HSE06 on r²SCAN geometries run on a-InGaZnO₄ (cooling rate 270 K/ps), O atom (neighbours Ga at 1.87 Å (which has 4 O), Ga at 2.02 Å (5 O), In at 2.27 Å (6 O); 5.47 Å from the defect) at an O vacancy holding one H (charge 0; as H on metal; the missing O was bonded to 2 In, 1 Ga and 1 Zn; nearest metals Ga at 1.8 Å, Zn at 2.0 Å, In at 2.3 Å, In at 3.6 Å and In at 3.7 Å) (remark: not checked against measurements; a learned potential made the glass; this form is never the stable one in HSE06) finished: A_iso(¹⁷O) = -80.0 MHz, smallest-magnitude principal component of the oxygen-17 hyperfine interaction = -70.0 MHz, principal ¹⁷O HFCC (middle in magnitude) = -70.0 MHz, ¹⁷O hyperfine coupling A_zz (largest-magnitude principal value) = -100 MHz